Calculated properties

Compound	Theory	Remark	per-path rate constant for adatom exchange with a surface atom at 250 °C [s⁻¹]	per-path rate constant for adatom exchange with a surface atom at 400 °C [s⁻¹]
single W adatom on the Cu(110) surface	transition-state theory on r2SCAN+rVV10	this method missed its lab check on barriers; the adatom is metastable, as it's lower once it enters or rearranges the surface; functionals disagree on its spin; the prefactor is assumed, and may be tenfold off; only a scale, as the barrier is under 3 kT	3.3e+11	5.5e+11